First-principles data

Experiment gives unstrained MgO (Fm-3m) a band gap of 7.83 eV. According to GW (G0W0 from PBE), wurtzite magnesium monoxide (-2% biaxial strain in the (10-10) plane) has a calculated energy band gap of 5.60 eV.
In the lab, unstrained ZrNiSn (half-Heusler, F-43m) shows a band gap of 0.66 eV (single crystal, ARPES). At the AM05 level, half-Heusler zirconium nickel stannide (F-43m) (+2% biaxial strain in the (001) plane, other dimensions held) shows a calculated energy band gap of 0.41 eV.
At the DFT (PBEsol) level, K2AuAs (Cmcm) (+2% biaxial strain in the (001) plane) shows a calculated energy band gap of 0.94 eV.
According to GW (G0W0 from PBE), Al3As2Sb (P3m1) (-0.75% uniaxial strain along [0001]) has a calculated energy band gap of 1.30 eV.